| compound | space group | case | functional | remark | result |
|---|---|---|---|---|---|
| tetragonal As1 Ga4 P2 Sb1 | No. 121 | - | DFT-LDA | - | calculated VBM–CBM gap 0.64 eV |
| orthorhombic As2 B5 P1 Sb2 | No. 44 | - | DFT (PBEsol) | doubtful | static dielectric constant 11.1 |
| tetragonal As2 Cd1 K2 Mg1 | No. 115 | - | HSEsol | - | calculated VBM–CBM gap 1.17 eV |
| monoclinic RbHS (rubidium bisulfide) | No. 11 | biaxially strained by +0.75% in the (010) plane | r2SCAN+D3(BJ)-ATM | - | cell volume per atom 26.1 Å³ per atom |
| trigonal Ba2 H2 Se1 | No. 164 | external pressure of 4 GPa | MACE-MPA-0 (machine-learned potential) | - | cell volume per atom 25.0 Å³ per atom |
| Pb6SSe5 | C2/m | +0.5% biaxial strain in the (100) plane | DFT (PBEsol) | - | cell volume per atom 28.1 Å³ per atom |
| hexagonal Ga1 Rh6 Sn4 Zn1 | No. 191 | - | DFT (PBEsol) | - | elastic stiffness c33 287.2 GPa; elastic stiffness c44 65.68 GPa; Poisson's ratio ν_H in the Hill approximation 0.313; polycrystalline longitudinal elastic wave velocity v_l 5.061 km s⁻¹; polycrystalline shear wave velocity 2.641 km s⁻¹; elastic-constant Debye temperature T_D 332.8 K |
| cubic Cs3 F1 O4 Te1 | No. 215 | biaxially strained by +1.5% in the (111) plane | DFT (PBEsol) | without LO-TO splitting | ω_max(Γ) 763 1/cm |
| monoclinic Na1 O2 Rb1 Zn1 | No. 12 | - | r2SCAN meta-GGA | - | highest Gamma-point phonon wavenumber of the calculated cell 531.5 1/cm |
| cubic WSe3 (tungsten triselenide) | No. 221 | under biaxial strain of +2.4% in the (001) plane, other dimensions fixed | GFN1-xTB (tight binding) | - | lowest ω_opt(Γ) (< 0 if imaginary) -73.17 1/cm |
| FeB-type titanium monosilicide | - | biaxially strained by +0.8% in the (100) plane | r2SCAN meta-GGA | - | electronic DOS in a window of about ±0.2 eV centered on the Fermi energy 0.279 states/eV per atom; ΔE vs. the undeformed cell 1.797 meV atom⁻¹; mean in-plane stress σ_∥ (positive = tensile) 2.398 GPa |
| cubic Ge1 Hf1 Li1 Rh1 | No. 216 | - | DFT (PBEsol) | without LO-TO splitting | ω_max(Γ) 411 1/cm |